Computed values

Sc3Sb2Te in Immm by the Boltzmann equation for a metal (r2SCAN, scaled by Ziman's formula, with PBEsol's spin-orbit correction) => r2SCAN Ziman electron-phonon resistivity at 77 K, SOC-corrected where applicable 2.94 μΩ cm
ordered CsHg₀.₇₅Zn₀.₂₅In₀.₅Ga₀.₅Te₃ in C2/c by hybrid DFT (HSE06) => calculated band-gap energy 1.78 eV
Si₄B₁₂O₁₃ in P3̄m1 by DFT (r2SCAN) => net spin moment 0.00 μB per atom
CdTe₄ in P4₂/m by r2SCAN+rVV10 => ΔH_f -0.02 eV/atom
Tl₃MoNF₅ in P1, wavelength: 193 by HSE06 with independent particles, at long wavelengths => n(0) (HSE06, IPA) 1.93, static birefringence Δn (HSE06, IPA) 0.204
SrLaO₂ in I4₁/amd by DFT (r2SCAN) => compression modulus 114 GPa
Ca7(CN2)3F8 in R-3m by r2SCANh => static k value 6.9
ordered Ge₀.₇₅Si₀.₂₅S₂ in I4̄ by DFT (r2SCAN) => static k value 6.0
Au₂Al₃ in P3̄m1 by r2SCAN+rVV10, from the Fermi surface => average unscreened plasma frequency 6.71 eV
ZnSb₂O₄ (zinc antimonite) in P4₂/mbc by hybrid DFT (HSE06) => calculated smallest direct gap 3.75 eV, calculated band-gap energy (incl. SOC) 3.69 eV, calculated density 5.60 g/cm^3, decomposition energy ΔE_d (compound minus competing phases) 6 meV/atom
ordered Cs₀.₅K₃.₅Br (0001) surface in R3̄m by DFT (r2SCAN) => surface energy σ 0.11 J/m2
Ag₂Hg₃Ge₃S₆ in I4̄m2 by r2SCAN+rVV10, from the optical spectrum => Drude plasma frequency 3.29 eV